Compound; System; Method; Remark; a_iso(²⁷Al) [MHz]; b(²⁷Al) = (A∥ − A_iso)/2 [MHz]
theta-Al2O3; Al monovacancy neighboring a H interstitial, charge -1, spin 1/2, on the Al site with 4 O at a mean 1.77 Å, about Cs symmetry, nucleus: Al with 4 O at 1.75 to 1.80 Å, 3.13 Å from the atom with the most spin, mean of 2 alike; DD-PBE0 on HSE06 geometries; the isotropic part lacks core polarization; -1.08; 0.59
wurtzite AlN; Ir dopant on an Al site, charge 0, spin 1, about C3v symmetry, nucleus: Al with 4 N at 1.88 to 1.91 Å, 2.96 Å from the atom with the most spin, mean of 3 alike; r2SCAN on HSE06 geometries; the isotropic part lacks core polarization; -2.58; 0.61